Simulation summary

DFT (r2SCAN) run on BiGa(PO4)2 in C2 finished: formation energy from the elements = -2.14 eV atom⁻¹
DFT (r2SCAN) run on YCo4P3 in P4/mmm finished: formation energy from the elements = -0.77 eV atom⁻¹
DFT (r2SCAN) run on LaCoNiAl5 in Imm2 finished: formation energy from the elements = -0.56 eV atom⁻¹
DFT (r2SCAN) run on Os2BeB in P-6m2 finished: formation energy from the elements = -0.14 eV atom⁻¹
r2SCAN+rVV10 run on Cs3BAs2 in Immm finished: formation energy from the elements = -0.53 eV atom⁻¹
hybrid DFT (HSE06) run on HgSO4 in Pmn2_1 finished: formation energy from the elements = -1.07 eV atom⁻¹; vs measured: formation enthalpy = -707.5 kJ/mol, or -1.222 eV/atom (298 K)
DFT-PBEsol run on Zr2Hg in I4/mmm finished: formation energy from the elements = -0.22 eV atom⁻¹
r2SCAN+rVV10 run on HfTeI in P-1 finished: formation energy from the elements = -0.89 eV atom⁻¹
DFT (r2SCAN) run on CeOsPN in P4/nmm finished: formation energy from the elements = -1.17 eV atom⁻¹
DFT (r2SCAN) run on MnGa4 in Im-3m finished: formation energy from the elements = -0.14 eV atom⁻¹
DFT (r2SCAN) run on NdAlGe in I41md finished: formation energy from the elements = -0.78 eV atom⁻¹
DFT (r2SCAN) run on Ba2HoBiO6 in R-3 finished: formation energy from the elements = -2.69 eV atom⁻¹
DFT (r2SCAN) run on WCoP2 in P6_3/mmc finished: formation energy from the elements = -0.50 eV atom⁻¹
r2SCAN+rVV10 run on AgScSe2 in R-3m finished: formation energy from the elements = -1.24 eV atom⁻¹
r2SCAN+rVV10 run on BrCl3 in R-3 finished: formation energy from the elements = -0.10 eV atom⁻¹
DFT (r2SCAN) run on Ca2AlVO6 in R-3 finished: formation energy from the elements = -3.12 eV atom⁻¹
r2SCAN+rVV10 run on Lu2OsCF2 in Immm finished: formation energy from the elements = -2.20 eV atom⁻¹
DFT-PBEsol run on InTiNbN4 in Ima2 finished: formation energy from the elements = -0.85 eV atom⁻¹
r2SCAN+rVV10 run on LiBC in P6_3/mmc finished: formation energy from the elements = -0.45 eV atom⁻¹
DFT (r2SCAN) run on fresnoite (Ba2TiSi2O8) finished: formation energy from the elements = -3.29 eV atom⁻¹
rev-vdW-DF2 run on MgCd3Se4 in P-43m finished: formation energy from the elements = -0.75 eV atom⁻¹
r2SCAN+rVV10 run on Al4SiS4 in I-4 finished: formation energy from the elements = -0.92 eV atom⁻¹
DFT (r2SCAN) run on CaThBe2Si2 in P-3m1 finished: formation energy from the elements = -0.54 eV atom⁻¹
DFT (r2SCAN) run on CeCo2B2C in I4/mmm finished: formation energy from the elements = -0.41 eV atom⁻¹
DFT (r2SCAN) run on HfNiGa in P-62m finished: formation energy from the elements = -0.67 eV atom⁻¹
DFT (r2SCAN) run on TiIr3B in Pm-3m finished: formation energy from the elements = -0.40 eV atom⁻¹
DFT (r2SCAN) run on Ni3GaAl2 in P6/mmm finished: formation energy from the elements = -0.47 eV atom⁻¹
r2SCAN+rVV10 run on Mg2GePBr5 in P3m1 finished: formation energy from the elements = -1.22 eV atom⁻¹
DFT (r2SCAN) run on BaNi2Si2 in I4/mmm finished: formation energy from the elements = -0.52 eV atom⁻¹
r2SCAN+rVV10 run on TiS2 in R-3m finished: formation energy from the elements = -1.49 eV atom⁻¹; vs measured: TiS2 (A (low-temperature solid), P-3m1): formation enthalpy = -407.1 kJ/mol, or -1.4064 eV/atom (298 K)
DFT (r2SCAN) run on Hf3TiC3N in Pm-3m finished: formation energy from the elements = -1.30 eV atom⁻¹
DFT (r2SCAN) run on LaIr2Ge2 in P4/nmm finished: formation energy from the elements = -0.87 eV atom⁻¹